Calculated properties

[r²SCAN] Si [Fd-3m, No. 227], brittle cleavage along a (100) sheet of Bi solutes occupying Si lattice sites, bismuth sheet concentration 1.69/nm², equivalent to 1 in every 4 primitive planar cells, neutral supercell, split at an interlayer distance of 1.36 Å: cohesive stress at a rigid separation of 0.25 Å = 19.1 GPa, cohesive stress at a rigid separation of 0.45 Å = 28.2 GPa, cohesive stress at a rigid separation of 0.54 Å = 29.2 GPa, cohesive stress at a rigid separation of 0.65 Å = 28.1 GPa, cohesive stress at a rigid separation of 0.9 Å = 23.4 GPa, cohesive stress at a rigid separation of 1.4 Å = 13.4 GPa
[r²SCAN] Cu [Fm-3m], cleavage through a sheet of interstitial H in the (111) plane, 18.09 H per nm² or 1 per primitive cell of the plane, neutral cell, cut between atomic planes 2.06 Å apart: cohesive stress at a rigid separation of 2.2 Å = 1.90 GPa
[GGA-PBEsol] Co [P63/mmc, No. 194], brittle cleavage along a (0001) sheet of Sb solutes occupying Co lattice sites, antimony sheet concentration 4.78/nm², equivalent to 1 in every 4 primitive planar cells, neutral supercell, split at an interlayer distance of 1.98 Å: cohesive stress at a rigid separation of 0.25 Å = 24.0 GPa, cohesive stress at a rigid separation of 0.45 Å = 29.3 GPa, cohesive stress at a rigid separation of 0.49 Å = 29.3 GPa, cohesive stress at a rigid separation of 0.65 Å = 28.2 GPa, cohesive stress at a rigid separation of 0.9 Å = 23.7 GPa, cohesive stress at a rigid separation of 1.4 Å = 13.4 GPa
[r²SCAN] Al [Fm-3m, No. 225], brittle cleavage along a (111) sheet of Ta solutes occupying Al lattice sites, tantalum sheet concentration 3.63/nm², equivalent to 1 in every 4 primitive planar cells, neutral supercell, split at an interlayer distance of 2.30 Å: cohesive stress at a rigid separation of 0.25 Å = 12.2 GPa, cohesive stress at a rigid separation of 0.45 Å = 15.7 GPa, cohesive stress at a rigid separation of 0.52 Å = 15.9 GPa, cohesive stress at a rigid separation of 0.65 Å = 15.4 GPa, cohesive stress at a rigid separation of 0.9 Å = 12.7 GPa, cohesive stress at a rigid separation of 1.4 Å = 7.69 GPa
[r²SCAN] TiC [Fm-3m, No. 225], decohesion between adjacent (311) planes, fracture surfaces ending in C and Ti layers respectively, originally 0.65 Å apart (remark: r2SCAN probably overstates the clean faces' magnetism): cohesive stress at a rigid separation of 0.15 Å = 27.1 GPa, cohesive stress at a rigid separation of 0.3 Å = 42.2 GPa, cohesive stress at a rigid separation of 0.45 Å = 49.4 GPa, cohesive stress at a rigid separation of 0.6 Å = 51.8 GPa, cohesive stress at a rigid separation of 0.8 Å = 50.4 GPa, cohesive stress at a rigid separation of 1.05 Å = 44.8 GPa